Compound; Case; Functional; Remark; Result
gaseous Hf(MeCp)(NMe2); name: (dimethylamido)(methylcyclopentadienyl)hafnium; G0W0@ωB97X-D3(BJ)//ωB97X-D3(BJ); "not checked against measurements; a ground state's spin is unsure; spin-contaminated"; "binding energy of occupied level 19 (counted from the highest, with levels of like energy grouped) 21.4 eV; binding energy of occupied level 20 (counted from the highest, with levels of like energy grouped) 22.4 eV; binding energy of occupied level 21 (counted from the highest, with levels of like energy grouped) 22.4 eV; binding energy of occupied level 22 (counted from the highest, with levels of like energy grouped) 23.9 eV; binding energy of occupied level 23 (counted from the highest, with levels of like energy grouped) 26.7 eV; binding energy of occupied level 24 (counted from the highest, with levels of like energy grouped) 27.0 eV"
gaseous MoCp(allyl)(CO); name: (allyl)(carbonyl)(cyclopentadienyl)molybdenum; G0W0@ωB97X-D3(BJ)//ωB97X-D3(BJ); "not checked against measurements; a ground state's spin is unsure"; "binding energy of occupied level 19 (counted from the highest, with levels of like energy grouped) 24.5 eV; binding energy of occupied level 20 (counted from the highest, with levels of like energy grouped) 27.1 eV; binding energy of occupied level 21 (counted from the highest, with levels of like energy grouped) 33.3 eV"
gaseous V(OMe)3; name: trimethoxovanadium; G0W0@ωB97X-D3(BJ)//ωB97X-D3(BJ); not checked against measurements; binding energy of occupied level 19 (counted from the highest, with levels of like energy grouped) 30.3 eV
gaseous Hguan; name: N,N'-diisopropyl-N'',N''-dimethylguanidine; G0W0@ωB97X-D3(BJ)//ωB97X-D3(BJ); -; "binding energy of occupied level 19 (counted from the highest, with levels of like energy grouped) 19.2 eV; binding energy of occupied level 20 (counted from the highest, with levels of like energy grouped) 19.8 eV"
gaseous Fe(CO)4(PF3); name: tetracarbonyl(trifluorophosphine)iron; G0W0@ωB97X-D3(BJ)//ωB97X-D3(BJ); not checked against measurements; "binding energy of occupied level 19 (counted from the highest, with levels of like energy grouped) 19.6 eV; binding energy of occupied level 20 (counted from the highest, with levels of like energy grouped) 20.3 eV; binding energy of occupied level 21 (counted from the highest, with levels of like energy grouped) 22.6 eV; binding energy of occupied level 22 (counted from the highest, with levels of like energy grouped) 35.1 eV; binding energy of occupied level 23 (counted from the highest, with levels of like energy grouped) 38.3 eV; binding energy of occupied level 24 (counted from the highest, with levels of like energy grouped) 39.8 eV"
gaseous Mo(C2H4)(CO)4; name: tetracarbonyl(ethylene)molybdenum; G0W0@ωB97X-D3(BJ)//ωB97X-D3(BJ); not checked against measurements; binding energy of occupied level 19 (counted from the highest, with levels of like energy grouped) 34.4 eV
gaseous WCl4(NH2); name: amidotetrachlorotungsten; G0W0@ωB97X-D3(BJ)//ωB97X-D3(BJ); not checked against measurements; "binding energy of occupied level 19 (counted from the highest, with levels of like energy grouped) 25.3 eV; binding energy of occupied level 20 (counted from the highest, with levels of like energy grouped) 27.6 eV"
gaseous TiCp(NMe2); name: (cyclopentadienyl)(dimethylamido)titanium; G0W0@ωB97X-D3(BJ)//ωB97X-D3(BJ); not checked against measurements; "binding energy of occupied level 19 (counted from the highest, with levels of like energy grouped) 26.7 eV; binding energy of occupied level 20 (counted from the highest, with levels of like energy grouped) 26.8 eV"
gaseous WF4Cl; name: chlorotetrafluorotungsten; G0W0@ωB97X-D3(BJ)//ωB97X-D3(BJ); not checked against measurements; "binding energy of occupied level 19 (counted from the highest, with levels of like energy grouped) 18.8 eV; binding energy of occupied level 20 (counted from the highest, with levels of like energy grouped) 26.0 eV; binding energy of occupied level 21 (counted from the highest, with levels of like energy grouped) 35.9 eV; binding energy of occupied level 22 (counted from the highest, with levels of like energy grouped) 36.6 eV; binding energy of occupied level 23 (counted from the highest, with levels of like energy grouped) 37.4 eV; binding energy of occupied level 24 (counted from the highest, with levels of like energy grouped) 38.2 eV"
gaseous Hf(OMe)3(OSiMe3); name: trimethoxo(trimethylsiloxo)hafnium; G0W0@ωB97X-D3(BJ)//ωB97X-D3(BJ); not checked against measurements; binding energy of occupied level 19 (counted from the highest, with levels of like energy grouped) 30.0 eV
gaseous Cu(O2CH)2; name: bis(formato)copper; G0W0@ωB97X-D3(BJ)//ωB97X-D3(BJ); not checked against measurements; "binding energy of occupied level 19 (counted from the highest, with levels of like energy grouped) 16.3 eV; binding energy of occupied level 20 (counted from the highest, with levels of like energy grouped) 16.6 eV; binding energy of occupied level 21 (counted from the highest, with levels of like energy grouped) 16.8 eV; binding energy of occupied level 22 (counted from the highest, with levels of like energy grouped) 17.3 eV; binding energy of occupied level 23 (counted from the highest, with levels of like energy grouped) 17.4 eV; binding energy of occupied level 24 (counted from the highest, with levels of like energy grouped) 17.7 eV"
gaseous Si(nPr)(OMe)2; name: dimethoxo(propyl)silicon; G0W0@ωB97X-D3(BJ)//ωB97X-D3(BJ); not checked against measurements; "binding energy of occupied level 19 (counted from the highest, with levels of like energy grouped) 19.6 eV; binding energy of occupied level 20 (counted from the highest, with levels of like energy grouped) 22.2 eV; binding energy of occupied level 21 (counted from the highest, with levels of like energy grouped) 22.7 eV; binding energy of occupied level 22 (counted from the highest, with levels of like energy grouped) 24.8 eV; binding energy of occupied level 23 (counted from the highest, with levels of like energy grouped) 30.9 eV; binding energy of occupied level 24 (counted from the highest, with levels of like energy grouped) 31.4 eV"